Calculated properties

## NiHfTeO6 (P-31c, #163)
r2SCAN+U results
number of 5p electrons per tellurium atom in filled states: 1.2
centroid of the occupied Te 5p PDOS (E_VBM = 0): -5.50 eV
number of 2p electrons per oxygen atom in filled states: 5.0
centroid of the occupied O 2p PDOS (E_VBM = 0): -2.51 eV

## SrCaNp2O8 (C2/m)
r2SCAN+U results
Vzz at the Sr nucleus: -4.29 ×10²¹ V/m²
ηQ(Sr): 0.67
absolute value of the nuclear quadrupole coupling constant of strontium: 31.6 MHz
highest zero-field quadrupole resonance frequency of the Sr nuclei: 5.08 MHz
Vzz at the Ca nucleus: -2.53 ×10²¹ V/m²
ηQ(Ca): 0.42

## Mo2Ga2C (P63/mmc)
DFT-r2SCAN results
Mo 4d projected DOS at the Fermi level (states/eV per Mo atom): 0.73
Ga 4s projected DOS at the Fermi level (states/eV per Ga atom): 0.010
Ga 4p projected DOS at the Fermi level (states/eV per Ga atom): 0.11
C 2p projected DOS at the Fermi level (states/eV per C atom): 0.034

## Fe(SO4)2 (C2/m, #12)
r2SCAN+U+rVV10 results
net spin moment: 0.00 μB per atom

## La2Pt4ZnSi3 (P-4m2)
DFT-r2SCAN results
volume per atom: 18.5 Å3/atom

## Ag2SeO3 (P21/c)
r2SCAN shifted to the HSE06 gap results
refractive index in the long-wavelength limit: 2.09
high-frequency dielectric constant: 4.38
n at 589 nm: 2.16
long-wavelength birefringence: 0.082
optical anisotropy Δn (589 nm): 0.086
Abbe coefficient: 23

## RbTlGeOS2 (C2/m, #12)
r2SCAN+rVV10 results
mh* along b: 0.35 m0
hole effective mass at 11° from the a* axis: 3.3 m0
hole effective mass mh* at 11° from [001]: 8.0 m0

## SrIrVO6 (C2, #5)
DFT-r2SCAN results
ΔEf: -2.06 eV atom⁻¹

## Ba3InNb2O9 (P-3m1, #164)
DFT-r2SCAN results
number of 5p electrons per barium atom in filled states: 5.9
band center ε_5p − EF of occupied Ba states: -13.89 eV
number of 5s electrons per indium atom in filled states: 0.5
band center ε_5s − EF of occupied In states: -8.69 eV
number of 5p electrons per indium atom in filled states: 0.7
band center ε_5p − EF of occupied In states: -6.64 eV

## LaMgAg2 (R-3m, #166)
DFT-r2SCAN results
calculated band gap: 0.00 eV

## GdBi2O4I (P4/mmm, #123)
DFT-r2SCAN results
in-plane (ab) electron effective mass: 0.19 m0
electron effective mass along c: 0.52 m0

## Cs4Th3PuS8 (R-3m, #166)
r2SCAN+rVV10 results
net spin moment: 0.00 μB per atom

## Prussian blue analogue CsMnCr(CN)6
DFT-r2SCAN results
ηQ(N): 0.10
absolute value of the nuclear quadrupole coupling constant of nitrogen: 3.52 MHz
highest zero-field quadrupole resonance frequency of the N nuclei: 2.73 MHz

## Ni5AlP2 (Immm)
DFT-r2SCAN results
interband contribution to ε2 at 3 eV: 8.7
interband contribution to ε2 at 5 eV: 8.3

## KNa3Cu2P2 (Pm)
r2SCAN+SOC results
magnitude of the valence-band spin splitting: 0.00 meV
spin splitting ΔCB: 0.00 meV
CB spin-splitting coefficient α: 0.11 eV Å

## Bi3Te2Se2 (C2/m)
r2SCAN+rVV10 results
abs. cross section per particle volume (small sphere in water, 400–700 nm): 9.4 μm²/μm³
abs. cross section per particle volume (small sphere in water, 700–1350 nm): 3.0 μm²/μm³